Relaxed structures from a DFT study of AlH(N(CH3)2)2 adsorbed on Al/Ru-terminated RuAl(110)

They can include metastable forms and reference structures, such as a clean host or a free molecule. Learned potentials proposed many of the starting structures, and made any amorphous part.

A slab (Al33C4H13N2Ru32), relaxed in rev-vdW-DF2 with the first 32 atoms held:
84
Lattice="10.3674 0 0 -3.4558 9.7744 0 0 0 25" pbc="T T F"
Ru 0.864 1.222 6
Al 3.456 1.222 6
Ru 6.048 1.222 6
Al 8.639 1.222 6
Al 0 3.665 6
Ru 2.592 3.665 6
Al 5.184 3.665 6
Ru 7.776 3.665 6
Ru -0.864 6.109 6
Al 1.728 6.109 6
Ru 4.32 6.109 6
Al 6.912 6.109 6
Al -1.728 8.553 6
Ru 0.864 8.553 6
Al 3.456 8.553 6
Ru 6.048 8.553 6
Al 0 0 8.116
Ru 2.592 0 8.116
Al 5.184 0 8.116
Ru 7.776 0 8.116
Ru -0.864 2.444 8.116
Al 1.728 2.444 8.116
Ru 4.32 2.444 8.116
Al 6.912 2.444 8.116
Al -1.728 4.887 8.116
Ru 0.864 4.887 8.116
Al 3.456 4.887 8.116
Ru 6.048 4.887 8.116
Ru -2.592 7.331 8.116
Al 0 7.331 8.116
Ru 2.592 7.331 8.116
Al 5.184 7.331 8.116
Ru 0.856 1.232 10.211
Al 3.454 1.228 10.227
Ru 6.045 1.204 10.192
Al -0.001 3.663 10.229
Ru 2.59 3.662 10.223
Al 5.18 3.669 10.224
Ru 7.792 3.666 10.197
Ru -0.862 6.113 10.205
Al 1.725 6.098 10.213
Ru 4.312 6.111 10.211
Al 6.904 6.1 10.221
Ru 0.873 8.545 10.213
Al -1.722 8.56 10.194
Al 3.471 8.571 10.225
Ru 6.05 8.553 10.207
Al 8.629 1.21 10.289
Al 6.886 2.444 12.186
Al 5.173 0.029 12.314
Al 10.346 0.035 12.28
Ru 4.301 2.467 12.342
Ru 0.861 4.886 12.308
Al 3.44 4.902 12.349
Ru 6.025 4.904 12.338
Al 8.625 4.888 12.312
Al 0.029 7.311 12.342
Ru 2.597 7.341 12.279
Al 5.214 7.318 12.312
Ru -2.553 7.355 12.275
Ru -0.873 9.739 12.291
Al 1.723 2.419 12.366
Ru -0.858 2.484 12.479
Ru 4.289 9.716 12.492
H -0.645 2.561 14.203
H 6.545 4.521 14.27
Al 8.141 1.658 14.394
H 4.972 2.422 14.41
N 4.697 9.583 14.786
H 6.834 9.611 14.891
H 6.108 7.988 15.016
H 2.634 9.177 15.12
N 6.888 2.679 15.341
C 6.996 4.1 15.267
H 8.038 4.447 15.28
H 3.709 7.785 15.322
C 5.974 9.052 15.294
C 5.514 2.27 15.422
C 3.617 8.873 15.493
H 5.403 1.21 15.672
H 4.944 2.878 16.145
H 6.415 4.61 16.055
H 6.006 9.128 16.398
H 3.672 9.057 16.585

A slab (Al33C4H13N2Ru32), relaxed in rev-vdW-DF2 with the first 32 atoms held:
84
Lattice="10.3674 0 0 -3.4558 9.7744 0 0 0 25" pbc="T T F"
Ru 0.864 1.222 6
Al 3.456 1.222 6
Ru 6.048 1.222 6
Al 8.639 1.222 6
Al 0 3.665 6
Ru 2.592 3.665 6
Al 5.184 3.665 6
Ru 7.776 3.665 6
Ru -0.864 6.109 6
Al 1.728 6.109 6
Ru 4.32 6.109 6
Al 6.912 6.109 6
Al -1.728 8.553 6
Ru 0.864 8.553 6
Al 3.456 8.553 6
Ru 6.048 8.553 6
Al 0 0 8.116
Ru 2.592 0 8.116
Al 5.184 0 8.116
Ru 7.776 0 8.116
Ru -0.864 2.444 8.116
Al 1.728 2.444 8.116
Ru 4.32 2.444 8.116
Al 6.912 2.444 8.116
Al -1.728 4.887 8.116
Ru 0.864 4.887 8.116
Al 3.456 4.887 8.116
Ru 6.048 4.887 8.116
Ru -2.592 7.331 8.116
Al 0 7.331 8.116
Ru 2.592 7.331 8.116
Al 5.184 7.331 8.116
Ru 0.871 1.215 10.211
Al 3.47 1.243 10.224
Ru 6.034 1.213 10.192
Al 8.645 1.22 10.224
Al -0.005 3.654 10.221
Ru 2.592 3.668 10.208
Ru 7.771 3.682 10.196
Ru -0.859 6.112 10.204
Al 1.734 6.118 10.194
Ru 4.332 6.103 10.211
Al 6.91 6.108 10.229
Al -1.738 8.545 10.213
Ru 0.853 8.559 10.213
Al 3.462 8.552 10.227
Ru 6.045 8.55 10.223
Al 5.176 3.651 10.289
Al 6.923 2.42 12.186
Ru 2.601 0.008 12.277
Ru -0.837 2.43 12.338
Al 1.71 2.467 12.312
Al -1.721 4.876 12.309
Ru 0.876 4.931 12.274
Al 3.497 4.876 12.281
Ru -2.591 7.328 12.309
Ru 2.563 7.309 12.292
Al -0.027 7.351 12.341
Al -3.435 9.765 12.349
Al 1.762 9.771 12.314
Ru 4.35 9.765 12.343
Al 5.162 7.318 12.366
Ru 4.279 2.393 12.494
Ru 6.084 4.907 12.477
H 6.082 5.138 14.2
H 9.001 2.817 14.264
H 7.559 0.626 14.42
Al 5.768 3.344 14.396
N 4.029 2.718 14.788
H 3.312 4.73 14.903
H 2.044 3.484 15.03
H 4.374 0.643 15.115
H 2.692 1.159 15.317
N 7.158 2.521 15.346
C 8.455 3.108 15.26
C 3.09 3.728 15.304
H 8.424 4.206 15.26
C 7.246 1.09 15.434
C 3.743 1.455 15.49
H 6.293 0.623 15.703
H 9.137 2.747 16.05
H 8.025 0.768 16.146
H 3.155 3.78 16.408
H 3.895 1.568 16.582

A slab (Al33C4H13N2Ru32), relaxed in rev-vdW-DF2 with the first 32 atoms held:
84
Lattice="10.3674 0 0 -3.4558 9.7744 0 0 0 25" pbc="T T F"
Ru 0.864 1.222 6
Al 3.456 1.222 6
Ru 6.048 1.222 6
Al 8.639 1.222 6
Al 0 3.665 6
Ru 2.592 3.665 6
Al 5.184 3.665 6
Ru 7.776 3.665 6
Ru -0.864 6.109 6
Al 1.728 6.109 6
Ru 4.32 6.109 6
Al 6.912 6.109 6
Al -1.728 8.553 6
Ru 0.864 8.553 6
Al 3.456 8.553 6
Ru 6.048 8.553 6
Al 0 0 8.116
Ru 2.592 0 8.116
Al 5.184 0 8.116
Ru 7.776 0 8.116
Ru -0.864 2.444 8.116
Al 1.728 2.444 8.116
Ru 4.32 2.444 8.116
Al 6.912 2.444 8.116
Al -1.728 4.887 8.116
Ru 0.864 4.887 8.116
Al 3.456 4.887 8.116
Ru 6.048 4.887 8.116
Ru -2.592 7.331 8.116
Al 0 7.331 8.116
Ru 2.592 7.331 8.116
Al 5.184 7.331 8.116
Al 3.453 1.242 10.203
Ru 6.042 1.218 10.2
Al 8.642 1.233 10.23
Al 0 3.661 10.208
Ru 2.583 3.678 10.21
Al 5.174 3.657 10.203
Ru 7.771 3.67 10.209
Ru -0.854 6.106 10.21
Al 1.734 6.123 10.217
Ru 4.326 6.101 10.204
Al 6.915 6.115 10.203
Al -1.73 8.543 10.203
Al 3.446 8.533 10.175
Ru 0.859 8.562 10.208
Ru 0.854 1.2 10.264
Ru 6.053 8.574 10.26
Al 5.176 0.028 12.347
Al 6.916 2.418 12.292
Al 1.719 2.452 12.332
Ru 4.314 2.467 12.31
Ru 0.871 4.909 12.291
Al 3.437 4.909 12.346
Ru 6.031 4.868 12.279
Ru -2.544 7.297 12.287
Al 0.038 7.332 12.349
Al 5.21 7.298 12.317
Ru 2.627 7.373 12.306
Ru 4.282 9.72 12.283
Ru -0.831 9.765 12.268
Ru -0.871 2.501 12.401
Al 8.63 4.882 12.351
Al -3.423 9.754 12.581
H -0.7 2.753 14.066
Al 8.739 1.134 14.359
N 6.809 9.769 14.709
H 5.682 7.975 14.938
H 1.201 1.651 15.027
H 7.458 7.749 14.974
H 1.988 0.048 15.14
H 7.088 3.386 15.18
H 5.656 2.319 15.288
C 6.627 8.423 15.279
C 1.063 0.616 15.369
N 7.537 1.39 15.705
C 6.657 2.538 15.735
H 2.562 9.764 16.223
H 6.614 8.461 16.384
C 7.033 0.31 16.537
H 0.93 0.629 16.466
H 4.233 9.204 16.485
H 6.479 2.871 16.776
H 6.965 0.626 17.595

A slab (Al33C4H13N2Ru32), relaxed in rev-vdW-DF2 with the first 32 atoms held:
84
Lattice="10.3674 0 0 -3.4558 9.7744 0 0 0 25" pbc="T T F"
Ru 0.864 1.222 6
Al 3.456 1.222 6
Ru 6.048 1.222 6
Al 8.639 1.222 6
Al 0 3.665 6
Ru 2.592 3.665 6
Al 5.184 3.665 6
Ru 7.776 3.665 6
Ru -0.864 6.109 6
Al 1.728 6.109 6
Ru 4.32 6.109 6
Al 6.912 6.109 6
Al -1.728 8.553 6
Ru 0.864 8.553 6
Al 3.456 8.553 6
Ru 6.048 8.553 6
Al 0 0 8.116
Ru 2.592 0 8.116
Al 5.184 0 8.116
Ru 7.776 0 8.116
Ru -0.864 2.444 8.116
Al 1.728 2.444 8.116
Ru 4.32 2.444 8.116
Al 6.912 2.444 8.116
Al -1.728 4.887 8.116
Ru 0.864 4.887 8.116
Al 3.456 4.887 8.116
Ru 6.048 4.887 8.116
Ru -2.592 7.331 8.116
Al 0 7.331 8.116
Ru 2.592 7.331 8.116
Al 5.184 7.331 8.116
Ru 0.867 1.219 10.217
Al 3.461 1.231 10.215
Ru 6.064 1.221 10.207
Al 8.64 1.229 10.225
Al -0.006 3.652 10.213
Ru 2.581 3.672 10.216
Al 5.175 3.656 10.221
Ru 7.775 3.672 10.203
Ru -0.851 6.096 10.209
Al 1.746 6.133 10.229
Ru 4.32 6.11 10.211
Al 6.918 6.118 10.198
Al -1.735 8.545 10.211
Ru 0.859 8.54 10.197
Ru 6.037 8.562 10.207
Al 3.438 8.538 10.281
Al 1.693 9.77 12.221
Ru 2.559 0.005 12.289
Ru -0.848 2.448 12.315
Ru 4.307 2.453 12.331
Al 6.919 2.455 12.322
Al -1.699 4.869 12.336
Ru 0.878 4.891 12.28
Al 3.482 4.886 12.322
Ru 6.079 4.908 12.279
Al -0.008 7.344 12.312
Ru 7.777 7.303 12.296
Al 5.165 7.363 12.286
Ru 7.779 0.042 12.441
Al 1.724 2.449 12.354
Al 6.891 9.75 12.357
Ru 2.564 7.294 12.514
H 8.277 0.016 14.06
H 5.121 1.951 14.503
Al 3.078 9.121 14.453
N 2.869 7.254 14.775
H 4.957 6.829 14.897
H 3.902 5.41 15.112
H 1.374 5.779 15.138
H 0.796 7.47 15.21
C 4 6.492 15.325
C 1.637 6.806 15.455
C 5.115 1.635 15.575
N 5.72 0.331 15.739
H 4.055 1.638 15.899
H 5.648 2.426 16.142
H 4.049 6.618 16.424
H 1.776 6.804 16.553
C 2.197 9.678 17.126
H 2.723 8.723 17.273
H 1.151 9.546 17.471
H 6.126 0.647 17.799
